Computed values

BaIn2ThBr8 (Pmmm) by r2SCAN+rVV10 → theoretical Eg (direct) 2.32 eV, theoretical E_gap with SO coupling 2.11 eV
KNa2BS3 (Pmmn) by r2SCAN+rVV10 → magnitude of the Na quadrupole coupling constant 2.02 MHz, highest-frequency Na NQR line 1.01 MHz, principal EFG component Vzz at the B site 2.43 ×10²¹ V/m², B-site field-gradient asymmetry parameter 0.04, magnitude of the B quadrupole coupling constant 2.38 MHz, highest-frequency B NQR line 1.19 MHz